r2SCAN meta-GGA gives ScMn6P4 in P-6m2 a states at the Fermi level per eV per atom of its element (Sc 3d) of 0.43, a states at the Fermi level per eV per atom of its element (Mn 3d) of 0.53 and a states at the Fermi level per eV per atom of its element (P 3p) of 0.12.